Calculated properties

Formula & System & Theory & Remark & log10 of the reaction rate per free site (s⁻¹) from the gas phase at 1 Torr and 100 °C & log10 of the reaction rate per free site (s⁻¹) from the gas phase at 1 Torr and 200 °C & log10 of the reaction rate per free site (s⁻¹) from the gas phase at 1 Torr and 300 °C & log10 of the reaction rate per free site (s⁻¹) from the gas phase at 1 Torr and 400 °C \\
\hline
α-cristobalite SiO2(101) with a single-silanol surface concentration of 4.9 × 10¹⁴ cm⁻² & reaction O-AlMe2* + NH2 → O-AlMe(CH2)* + NH3 (hydrogen abstraction by a radical; following O-H* + AlMe3 → O-AlMe2* + CH4; the grafted Al is bonded to one O and one OH of the surface), in-plane supercell area of 1.63 nm² & transition-state theory on RPBE//r²SCAN+rVV10 & not checked against measurements; depends by tenths of an eV on whether the radical is hydrogen-bonded; depends on whether the radical takes a hydrogen bond & 2.6 & 2.5 & 2.6 & 2.6 \\